[r²SCAN] W₂LaSi₂C [#123]: a = 4.228 angstrom, lattice constant c = 5.494 angstrom